Relaxed structures from a DFT study of these cases:
- triisobutylaluminium adsorbed on a full inhibitor layer of (dimethylamino)trimethylsilane (bound by SiMe3(NMe2) + H* → SiC3H9* + C2H7N; 2.8 per nm²) on amorphous SiO2 with 4.1 OH per nm²
- the reaction O-H* + Al(iBu)3 → O-Al(iBu)2* + isobutane (Al(iBu)3 = triisobutylaluminium) at a full inhibitor layer of (dimethylamino)trimethylsilane (bound by SiMe3(NMe2) + H* → SiC3H9* + C2H7N; 2.8 per nm²) on amorphous SiO2 with 4.1 OH per nm²
- the reaction O-[C3H9Si]* + Al(iBu)3 → O-Al(iBu)2* + [C3H9Si]iBu (Al(iBu)3 = triisobutylaluminium) at a full inhibitor layer of (dimethylamino)trimethylsilane (bound by SiMe3(NMe2) + H* → SiC3H9* + C2H7N; 2.8 per nm²) on amorphous SiO2 with 4.1 OH per nm²
- triisobutylaluminium adsorbed on a full inhibitor layer of (dimethylamino)trimethylsilane (bound by SiMe3(NMe2) + H* → SiC3H9* + C2H7N; 2.8 per nm²), less one molecule per cell, on amorphous SiO2 with 4.1 OH per nm²
- the reaction O-H* + Al(iBu)3 → O-Al(iBu)2* + isobutane (Al(iBu)3 = triisobutylaluminium) at a full inhibitor layer of (dimethylamino)trimethylsilane (bound by SiMe3(NMe2) + H* → SiC3H9* + C2H7N; 2.8 per nm²), less one molecule per cell, on amorphous SiO2 with 4.1 OH per nm²
- the reaction O-[C3H9Si]* + Al(iBu)3 → O-Al(iBu)2* + [C3H9Si]iBu (Al(iBu)3 = triisobutylaluminium) at a full inhibitor layer of (dimethylamino)trimethylsilane (bound by SiMe3(NMe2) + H* → SiC3H9* + C2H7N; 2.8 per nm²), less one molecule per cell, on amorphous SiO2 with 4.1 OH per nm²

They can include metastable forms and reference structures, such as a clean host or a free molecule. Learned potentials proposed many of the starting structures, and made any amorphous part.

A slab (AlC21H63O60Si32), relaxed in r2SCAN+rVV10 with the first 34 atoms held:
177
Lattice="12.0481 0 0 -0.1842 12.0409 0 0 0 30" pbc="T T F"
H 6.495 8.504 6
H 1.397 2.37 6.221
H 5.891 4.253 6.189
H 11.44 11.547 6.236
O 0.269 11.591 6.618
O 0.771 2.226 6.933
O 8.161 3.645 7.092
H 10.633 4.226 7.212
Si 6.606 3.958 7.436
Si 6.571 8.685 7.449
Si 0.771 0.764 7.654
O 7.192 10.182 7.744
H 2.94 4.14 7.884
Si 9.444 3.98 8.027
O 5.941 2.668 8.148
O 7.549 7.546 8.092
O 5.076 8.57 8.086
O 2.237 0.405 8.21
O 6.488 5.182 8.481
O 9.145 0.083 8.704
O 11.695 0.874 8.784
O 9.067 5.368 8.81
O 3.884 10.753 8.875
O 9.703 2.679 8.951
Si 7.654 6.183 8.968
Si 7.948 10.878 9.001
Si 3.326 0.06 9.346
Si 10.2 1.178 9.301
Si 4.285 9.267 9.312
O 8.806 9.659 9.647
O 2.968 8.441 9.835
O 6.863 11.426 10.101
O 5.329 9.28 10.562
O 2.308 11.819 10.685
Si 3.035 4.303 9.33
O 3.08 5.898 9.465
O 4.479 1.156 9.662
Si 5.374 2.505 9.67
O 4.39 3.731 9.999
O 1.809 3.629 10.152
O 7.267 6.473 10.501
Si 2.87 7.023 10.574
O 6.547 2.617 10.808
O 10.332 1.063 10.897
O 1.416 6.769 11.241
Si 9.185 9.458 11.217
O 11.727 3.25 11.521
O 10.669 9.98 11.492
O 4.122 7.063 11.615
Si 1.293 3.323 11.658
O 8.996 7.94 11.713
Si 7.105 11.471 11.725
O 9.069 3.155 11.823
Si 10.482 2.309 11.913
Si 7.641 7.081 11.94
Si 4.969 8.426 11.937
O 7.968 0.848 12.05
Si 7.611 2.411 12.016
Si 1.958 0.297 12.112
O 8.159 10.33 12.099
O 1.95 1.932 12.203
O 0.263 11.839 12.279
O 6.404 7.971 12.527
O 1.658 4.579 12.648
Si 1.151 6.136 12.713
Si 11.411 10.605 12.781
O 5.897 11.331 12.798
O 4.016 9.304 12.9
O 7.933 5.894 12.975
O 11.672 6.2 13.253
O 0.287 9.389 13.312
O 2.647 11.609 13.257
O 10.749 1.802 13.405
O 7.154 2.786 13.524
H 9.348 3.877 13.545
O 1.928 7.182 13.699
O 10.374 11.23 13.87
Si 3.323 10.316 13.965
H 3.769 4.362 14.085
Si 1.141 8.473 14.34
H 5.445 4.038 14.432
O 9.396 4.286 14.421
Si 8.572 5.698 14.449
Si 10.324 0.685 14.504
Si 5.903 11.375 14.454
H 4.803 5.692 14.566
C 4.592 4.637 14.752
Si 11.239 6.531 14.816
O 9.654 6.862 14.787
O 8.789 1.024 14.876
Si 7.435 1.931 14.919
O 2.283 9.47 14.895
O 4.437 10.903 14.949
O 6.232 0.85 14.968
H 5.714 7.656 15.079
O 6.98 10.387 15.116
O 0.053 7.813 15.354
H 11.075 4.485 15.512
H 6.763 5.084 15.515
O 7.45 5.755 15.6
O 11.271 0.855 15.769
O 11.58 5.269 15.77
H 2.865 2.191 15.875
H 1.766 5.166 15.898
C 5.52 8.103 16.054
H 4.512 8.522 16.061
O 7.375 2.904 16.173
H 9.215 9.093 16.272
H 4.494 1.905 16.468
Si 3.981 4.321 16.497
H 2.784 6.464 16.507
Si 6.764 9.422 16.473
C 3.589 2.496 16.636
H 1.861 11.985 16.576
C 2.491 5.423 16.669
H 5.555 7.301 16.794
H 8.46 7.686 17.002
C 8.44 8.776 16.973
H 0.815 10.634 17.022
H 0.928 2.952 17.136
Si 11.86 0.742 17.307
H 9.619 4.677 17.329
C 1.102 11.654 17.288
H 6.069 5.331 17.468
H 3.186 2.224 17.614
H 1.969 5.363 17.624
H 5.139 10.947 17.6
C 0.229 2.476 17.824
H 11.371 3.087 17.838
Al 7.687 3.235 17.849
C 5.216 4.782 17.881
C 6.056 10.422 17.876
H 8.704 9.143 17.968
H 9.945 11.152 17.995
C 8.973 4.669 18.218
H 8.44 5.628 18.151
H 5.583 3.838 18.324
H 6.768 11.152 18.26
H 1.575 11.615 18.273
C 10.521 0.048 18.398
H 11.64 5.39 18.424
H 9.686 0.745 18.494
H 5.981 1.578 18.496
H 4.002 6.403 18.595
H 5.812 9.742 18.699
H 7.546 0.904 18.781
H 0.663 2.516 18.827
C 6.949 1.807 18.966
C 4.612 5.606 19.036
H 10.653 6.675 19.112
H 2.923 4.248 19.328
C 11.031 5.662 19.286
H 6.347 6.896 19.276
H 10.709 11.889 19.406
C 9.861 4.695 19.474
H 10.283 3.694 19.643
C 3.707 4.739 19.908
C 5.695 6.262 19.883
H 11.673 5.689 20.172
H 4.296 3.958 20.4
H 6.321 5.505 20.36
H 4.689 1.348 20.526
C 6.774 1.963 20.484
H 8.682 6.094 20.623
H 6.514 3.005 20.719
C 9.073 5.078 20.721
H 3.225 5.333 20.688
H 5.259 6.88 20.673
H 5.839 0.034 20.778
H 8.918 2.198 20.813
H 8.226 4.41 20.889
C 5.637 1.085 21.003
H 8.306 0.565 21.077
C 8.075 1.627 21.208
H 9.704 5.046 21.612
H 5.513 1.185 22.085
H 8.003 1.827 22.279

A slab (AlC14H45O60Si31), relaxed in r2SCAN+rVV10 with the first 34 atoms held:
151
Lattice="12.0481 0 0 -0.1842 12.0409 0 0 0 30" pbc="T T F"
H 6.495 8.504 6
H 1.397 2.37 6.221
H 5.891 4.253 6.189
H 11.44 11.547 6.235
O 0.269 11.591 6.618
O 0.771 2.226 6.933
O 8.161 3.645 7.092
H 10.633 4.226 7.212
Si 6.606 3.958 7.436
Si 6.571 8.685 7.449
Si 0.771 0.764 7.654
O 7.192 10.182 7.744
H 2.94 4.14 7.884
Si 9.444 3.98 8.027
O 5.941 2.668 8.148
O 7.549 7.546 8.092
O 5.076 8.57 8.086
O 2.237 0.405 8.21
O 6.488 5.182 8.481
O 9.145 0.083 8.704
O 11.695 0.874 8.784
O 9.067 5.368 8.81
O 3.884 10.753 8.875
O 9.703 2.679 8.951
Si 7.654 6.183 8.968
Si 7.948 10.878 9.001
Si 3.326 0.06 9.346
Si 10.2 1.178 9.301
Si 4.285 9.267 9.312
O 8.806 9.659 9.647
O 2.968 8.441 9.835
O 6.863 11.426 10.101
O 5.329 9.28 10.562
O 2.308 11.819 10.685
Si 3.02 4.302 9.33
O 3.034 5.898 9.467
O 4.473 1.163 9.661
Si 5.365 2.513 9.665
O 4.384 3.743 9.991
O 1.805 3.614 10.154
O 7.304 6.458 10.521
Si 2.853 7.024 10.578
O 6.549 2.635 10.782
O 10.333 1.074 10.9
Si 9.19 9.484 11.221
O 1.405 6.788 11.273
O 11.735 3.252 11.537
O 10.67 10.017 11.503
O 4.126 7.046 11.597
Si 1.303 3.322 11.668
O 9.005 7.965 11.732
Si 7.098 11.485 11.714
O 9.063 3.168 11.815
Si 10.476 2.324 11.915
Si 4.963 8.414 11.925
O 7.944 0.865 12.043
Si 7.6 2.433 11.999
Si 7.654 7.102 11.953
Si 1.987 0.298 12.126
O 8.157 10.35 12.097
O 1.969 1.933 12.209
O 0.292 11.847 12.32
O 6.398 7.967 12.53
O 1.674 4.584 12.648
Si 1.156 6.134 12.742
O 5.852 11.322 12.733
Si 11.407 10.632 12.805
O 3.99 9.273 12.881
O 7.948 5.962 13.054
O 11.683 6.169 13.323
O 0.256 9.396 13.337
O 2.702 11.615 13.261
O 10.722 1.831 13.416
O 7.121 2.838 13.487
H 9.302 3.737 13.7
O 1.919 7.195 13.722
O 10.367 11.271 13.88
Si 3.344 10.297 13.963
Si 1.135 8.494 14.357
Si 5.902 11.391 14.384
Si 10.259 0.72 14.51
O 9.413 4.26 14.506
Si 8.628 5.668 14.475
O 8.704 1.033 14.801
O 6.131 0.876 14.867
Si 7.347 1.946 14.875
Si 11.307 6.507 14.899
O 9.7 6.797 14.914
O 2.28 9.494 14.894
O 4.509 10.789 14.944
O 7.112 10.51 14.955
O 0.063 7.84 15.389
O 7.446 5.589 15.641
H 6.281 7.99 15.678
O 11.131 0.912 15.823
H 11.292 4.478 15.767
H 6.957 6.406 15.84
O 11.752 5.315 15.888
H 9.595 9.01 15.858
O 7.297 2.849 16.151
Si 7.42 9.983 16.501
H 1.425 2.647 16.627
C 9.24 9.677 16.643
H 9.793 10.613 16.553
H 1.579 11.579 16.608
C 6.434 8.397 16.687
H 4.802 4.833 16.952
Al 7.28 4.284 17.117
H 5.437 8.573 17.094
H 0.263 10.534 17.151
Si 11.864 0.894 17.305
H 6.935 7.679 17.34
H 3.985 2.514 17.436
C 0.783 11.475 17.35
C 0.776 2.472 17.489
H 7.554 0.159 17.602
H 0.137 3.349 17.612
H 9.493 9.231 17.609
H 5.768 11.458 17.612
H 9.669 3.76 17.706
C 6.836 11.254 17.725
C 5.505 4.788 17.8
H 9.441 5.48 17.841
H 5.572 1.986 17.977
C 8.974 4.516 18.103
H 5.529 5.812 18.199
C 4.647 2.463 18.306
H 1.261 11.388 18.329
H 1.418 2.421 18.373
H 9.787 1.543 18.485
C 10.545 0.765 18.613
H 2.86 4.577 18.642
H 9.857 11.837 18.591
H 7 10.911 18.75
C 4.893 3.863 18.868
H 4.176 1.814 19.049
C 3.601 4.446 19.436
H 10.98 0.888 19.608
C 8.95 4.417 19.637
H 5.604 3.768 19.701
H 10.93 3.536 19.834
H 8.444 3.484 19.925
H 3.779 5.423 19.89
H 7.135 5.606 19.886
H 10.898 5.295 19.96
H 8.638 6.529 19.98
H 3.167 3.793 20.2
C 10.359 4.381 20.224
C 8.165 5.577 20.247
H 10.339 4.302 21.315
H 8.139 5.514 21.337

A molecule (C7H18Si), relaxed in r2SCAN+rVV10:
26
C7H18Si
Si -0.18 -0.489 -1.158
C -0.664 -2.239 -0.688
H -1.275 -2.282 0.215
H -1.235 -2.705 -1.495
H 0.222 -2.855 -0.516
C -1.718 0.548 -1.421
H -2.338 0.129 -2.217
H -1.461 1.571 -1.709
H -2.333 0.604 -0.52
C 0.791 -0.572 -2.76
H 1.064 0.425 -3.113
H 0.215 -1.058 -3.55
H 1.716 -1.14 -2.631
C -0.537 -0.021 2.186
C 0.262 0.98 1.355
C 1.301 1.68 2.227
C 0.927 0.318 0.14
H -1.366 -0.449 1.621
H 0.105 -0.845 2.512
H -0.952 0.452 3.078
H -0.436 1.744 0.986
H 1.866 2.419 1.655
H 2.014 0.952 2.626
H 0.836 2.189 3.074
H 1.525 1.073 -0.387
H 1.651 -0.429 0.493
